{"compound": "Bi diffusion along the Σ5 (310)[001] symmetric tilt grain boundary in fcc Rh", "method": "r2SCAN", "remark": "this method missed its lab check", "vacancy-mediated migration barrier of substitutional Bi on Rh sites along [001], as an Bi–vacancy pair [eV]": 1.68, "vacancy-mediated migration barrier of substitutional Bi on Rh sites along [13̄0], as an Bi–vacancy pair [eV]": 1.78}